gas-phase dissociative ionization e⁻ + Si(NH2)(OMe) → Si(NH2)⁺ + OCH3 + 2 e⁻ by B2GP-PLYP-D3(BJ)//ωB97X-D3(BJ) (remark: not checked against measurements) → thermochemical onset at 0 K 11.39 eV
e + SnFBr3 → F + SnBr3+ + 2e (dissociative ionization, gas phase) by PBE0-D3(BJ)//ωB97X-D3(BJ) (remark: not checked against measurements) → thermochemical onset at 0 K 12.61 eV
the gas-phase ion-pair formation e⁻ + WO2(OH) → WO(OH)⁺ + O⁻ + e⁻ by ωB97M-V//ωB97X-D3(BJ) (remark: not checked against measurements) → thermochemical onset at 0 K 13.72 eV
the gas-phase dissociative electron attachment e⁻ + NHSiMe3 → SiMe3⁻ + NH, parent molecule: trimethylsilylaminyl radical by r²SCAN-D4//ωB97X-D3(BJ) (remark: not checked against measurements) → thermochemical onset at 0 K 3.15 eV
gas-phase dissociative ionization e⁻ + InMe(AsH3) → In(AsH3) + CH3⁺ + 2 e⁻ by B2GP-PLYP-D3(BJ)//ωB97X-D3(BJ) (remark: not checked against measurements) → thermochemical onset at 0 K 12.01 eV
gas-phase dissociative electron attachment e⁻ + TiCpBr3 → TiBr3 + Cp⁻ by PBE0-D3(BJ)//ωB97X-D3(BJ) (remark: not checked against measurements) → thermochemical onset at 0 K 1.41 eV
appearance of Cl⁺ from gaseous AlCl2(NSi2H6) under electron impact (co-products: AlCl(NSi2H6) + 2 e⁻) by PBE0-D3(BJ)//ωB97X-D3(BJ) (remark: not checked against measurements) → thermochemical onset at 0 K 17.89 eV
the gas-phase dissociative electron attachment e⁻ + GaMe3(PH3) → GaMe2(PH3) + CH3⁻ by B2GP-PLYP-D3(BJ)//ωB97X-D3(BJ) (remark: not checked against measurements) → thermochemical onset at 0 K 3.25 eV
the gas-phase ion-pair formation e⁻ + SiH2(OiPr) → SiH2⁻ + OiPr⁺ (rearranged) + e⁻ by CCSD(T)//ωB97X-D3(BJ) (remark: not checked against measurements) → thermochemical onset at 0 K 8.40 eV
the gas-phase dissociative ionization e⁻ + GeFBr → GeF⁺ + Br + 2 e⁻ by PBE0-D3(BJ)//ωB97X-D3(BJ) (remark: not checked against measurements) → thermochemical onset at 0 K 11.20 eV
gas-phase ion-pair formation e⁻ + Co(CO)(NO)(NCMe) → Co(CO)(NCMe)⁺ + NO⁻ + e⁻, NCMe: acetonitrile by PBE0-D3(BJ)//ωB97X-D3(BJ) (remark: not checked against measurements) → thermochemical onset at 0 K 7.12 eV
the gas-phase dissociative electron attachment e⁻ + InMe2(OPh) → InMe(OPh) + CH3⁻ by ωB97M-V//ωB97X-D3(BJ) (remark: not checked against measurements) → thermochemical onset at 0 K 2.68 eV
dissociative attachment process e + CF3CHFCF3 → F⁻ + CF3CHFCF2 in the gas phase, parent molecule: 1,1,1,2,3,3,3-heptafluoropropane by B2GP-PLYP-D3(BJ)//ωB97X-D3(BJ) (remark: not checked against measurements) → thermochemical onset at 0 K 1.83 eV
appearance of F⁺ from gaseous ScFCl2 under electron impact (co-products: ScCl2 + 2 e⁻) by CCSD(T)//ωB97X-D3(BJ) (remark: not checked against measurements) → thermochemical onset at 0 K 24.40 eV
dissociative ionization of gaseous AlCl2(OH) to AlCl2⁺ + OH + 2e⁻ by electron impact by ωB97M-V//ωB97X-D3(BJ) (remark: not checked against measurements) → thermochemical onset at 0 K 13.19 eV
gas-phase dissociative ionization e⁻ + Me2O → CH2OMe + H⁺ + 2 e⁻, parent molecule: dimethyl ether by CCSD(T)//ωB97X-D3(BJ) → thermochemical onset at 0 K 17.68 eV
appearance of Cl⁺ from gaseous Si(SiCl3)Cl under electron impact (co-products: Si(SiCl3) + 2 e⁻) by B2GP-PLYP-D3(BJ)//ωB97X-D3(BJ) (remark: not checked against measurements) → thermochemical onset at 0 K 17.06 eV
electron-attachment-induced NH3 loss from gas-phase BH(NH3) giving BH⁻ by r²SCAN-D4//ωB97X-D3(BJ) (remark: not checked against measurements; a ground state's spin is unsure) → thermochemical onset at 0 K 0.62 eV
the gas-phase dissociative electron attachment e⁻ + CF2Cl → CF2 + Cl⁻ by ωB97M-V//ωB97X-D3(BJ) (remark: not checked against measurements) → thermochemical onset at 0 K -1.57 eV
F atom elimination from InF2Cl upon gas-phase electron capture to leave the InFCl⁻ anion by ωB97M-V//ωB97X-D3(BJ) (remark: not checked against measurements) → thermochemical onset at 0 K 1.18 eV
the gas-phase dissociative electron attachment e⁻ + Se(SMe)2 → Se(SMe) + SMe⁻ by r²SCAN-D4//ωB97X-D3(BJ) (remark: not checked against measurements) → thermochemical onset at 0 K 0.32 eV
the gas-phase dissociative electron attachment e⁻ + ReO → Re + O⁻ by PBE0-D3(BJ)//ωB97X-D3(BJ) (remark: not checked against measurements; a ground state's spin is unsure; lacks the spin-orbit correction) → thermochemical onset at 0 K 3.60 eV
gas-phase ion-pair formation e⁻ + AlCl2(dmae) → AlCl(dmae)⁺ + Cl⁻ + e⁻, dmae: 2-dimethylaminoethoxo by PBE0-D3(BJ)//ωB97X-D3(BJ) (remark: not checked against measurements) → thermochemical onset at 0 K 7.42 eV
the gas-phase dissociative electron attachment e⁻ + MoO2(NMe2) → MoO2⁻ + NMe2 by PBE0-D3(BJ)//ωB97X-D3(BJ) (remark: not checked against measurements) → thermochemical onset at 0 K 1.74 eV
the gas-phase dissociative electron attachment e⁻ + SbOBr2 → SbBr2 + O⁻ by ωB97M-V//ωB97X-D3(BJ) (remark: not checked against measurements) → thermochemical onset at 0 K 1.42 eV
gas-phase dissociative electron attachment e⁻ + SnCl3(NEtMe) → SnCl2(NEtMe)⁻ + Cl by B2GP-PLYP-D3(BJ)//ωB97X-D3(BJ) (remark: not checked against measurements) → thermochemical onset at 0 K 0.14 eV
gas-phase dissociative ionization e⁻ + AlMe(NEtMe) → AlMe⁺ + NEtMe + 2 e⁻ by B2GP-PLYP-D3(BJ)//ωB97X-D3(BJ) (remark: not checked against measurements) → thermochemical onset at 0 K 10.08 eV
the gas-phase dissociative ionization e⁻ + Al(tBu)Cl2 → AlCl2 + tBu⁺ + 2 e⁻ by ωB97M-V//ωB97X-D3(BJ) (remark: not checked against measurements) → thermochemical onset at 0 K 9.70 eV
the gas-phase dissociative electron attachment e⁻ + YH(NHMe)2 → Y(NHMe)2 + H⁻ by PBE0-D3(BJ)//ωB97X-D3(BJ) (remark: not checked against measurements) → thermochemical onset at 0 K 2.30 eV
gas-phase dissociative electron attachment e⁻ + Zr(NMe2)3 → Zr(NMe2)2 + NMe2⁻ by PBE0-D3(BJ)//ωB97X-D3(BJ) (remark: not checked against measurements; a ground state's spin is unsure) → thermochemical onset at 0 K 3.40 eV
gas-phase dissociative electron attachment e⁻ + Sn(iPr)(NMe2) → Sn(iPr) + NMe2⁻ by B2GP-PLYP-D3(BJ)//ωB97X-D3(BJ) (remark: not checked against measurements) → thermochemical onset at 0 K 2.33 eV
gas-phase ion-pair dissociation e⁻ + AlO(OH) → Al(OH)⁺ + O⁻ + e⁻ by r²SCAN-D4//ωB97X-D3(BJ) (remark: not checked against measurements) → thermochemical onset at 0 K 11.76 eV